Calculated properties

m-O₂Zr, Ge–La defect pair (Ge_{Zr}–La_{Zr}), charge 0, spin 1/2, about C1 symmetry, nucleus: Zr with 7 O at 2.06 to 2.21 Å, 2.18 Å from the atom with the most spin
functional: PBEsol on HSE06 geometries
remark: a lower, rearranged state exists; the isotropic part is numerically unsure by about 3 MHz; the isotropic part lacks core polarization
isotropic component of the ⁹¹Zr hyperfine tensor: 5.59 MHz

HfO₄Zr (space group No. 7), W atom occupying a Hf lattice site, polar orthorhombic phase, Hf and Zr in alternate (001) planes, charge -1, spin 3/2, about C1 symmetry, nucleus: Zr with 7 O at 2.05 to 2.29 Å, 3.42 Å from the atom with the most spin
functional: DD-PBE0 on HSE06 geometries
remark: hardly checked against measurements for such a metal; the isotropic part is numerically unsure by about 3 MHz; the isotropic part lacks core polarization
isotropic component of the ⁹¹Zr hyperfine tensor: -4.54 MHz